First-principles data

Compound & Space group & System & Functional & Remark & Result \\
\hline
trigonal Co2Pt3Ni & P-3m1 & (0001)-oriented surface, 12.9 Å thick layer & PBEsol & - & surface energy per unit area 1.5 J m-2 \\
orthorhombic Sc4In3AlN8 & Pmm2 & neutral N vacancy (V_{N}) (site 3 of 6), simulation box of 32 atoms & LMBJ & doubtful & total spin moment per cell 0.378 μ_B; maximum spin magnetic moment on a single atom 0.077 μ_B \\
monoclinic SrBiO2Br & P2_1/m & - & HSE06 & - & theoretical energy band gap 4.6 eV \\
tetragonal HfZrNi2Ge4 & P4mm & W substituting for Zr (W_{Zr}), 1 out of 4 & MACE-MPA-0 (machine-learned potential) & - & substitutional energy 2.7 eV \\